r²SCAN+rVV10 predicts that the reaction Mo(NtBu)2(NMe2)2 → Mo(NtBu)2(NMe2)* + NMe2* (Mo(NtBu)2(NMe2)2 = bis(tert-butylimido)bis(dimethylamido)molybdenum) at a full inhibitor layer of trimethoxy(propyl)silane (bound by Si(nPr)(OMe)3 → SiC5H13O2* + CH2O* + ½ H2; 2.0 per nm²), less one molecule per cell, on bare (110) face of tungsten (1.48 nm² surface unit cell) (remark: an unconfirmed saddle; the reference layer relaxed to a lower form) has a Bader charge of the reacting Mo atom at the transition state of 1.69 e and a Bader charge of the reacting N atom at the transition state of -1.21 e.